DFT results

According to DFT-r2SCAN, the 12 O atoms (those within 4 Å of the defect) at an O vacancy (charge +2; the missing O was bonded to 2 Ga and 1 Zn; nearest metals Ga at 2.1 Å, Zn at 2.2 Å, Ga at 2.6 Å, Zn at 3.0 Å and In at 3.2 Å) in amorphous InGaZnO4 (remark: not checked against measurements; a learned potential made the glass; without the cell's charged background, about 0.2 eV higher per unit of positive charge) has an average initial-state O 1s core-level binding energy shift relative to the same atoms in the defect-free structure of 0.33 eV.
According to DFT-r2SCAN, the 14 O atoms (those within 4 Å of the defect) at an O vacancy holding one H (charge +1; as H on metal; the missing O was bonded to 3 In and 1 Zn; nearest metals In at 2.1 Å, In at 2.2 Å, Zn at 2.4 Å, In at 2.8 Å and In at 3.4 Å) in amorphous In-Ga-Zn oxide (In:Ga:Zn = 10:1:1) (remark: not checked against measurements; a learned potential made the glass; without the cell's charged background, about 0.2 eV higher per unit of positive charge) has an average initial-state O 1s core-level binding energy shift relative to the same atoms in the defect-free structure of 0.08 eV.